DFT results

C₂₀H₁₀BF₂N₃S₄ (space group P1̄, no. 2), F vacancy, chemical potentials from equilibrium with the compound's decomposition products, position 2i, (x, y, z) = (0.4, 0.78, 0.13) by r²SCAN+rVV10 with HSE06 band edges (remark: further charges may be stable) → formation energy with Fermi level in mid gap 1.37 eV
4H-SiC (space group P63mc), Mg on Si's site next to vanadium (V, which isn't a vacancy) on Si's site by HSE06 hybrid DFT → transition level above valence band (+1/0) 0.34 eV, transition level below conduction band (+1/0) 2.80 eV, transition level above valence band (0/-1) 0.71 eV, transition level below conduction band (0/-1) 2.43 eV, transition level above valence band (-1/-2) 2.04 eV, transition level below conduction band (-1/-2) 1.10 eV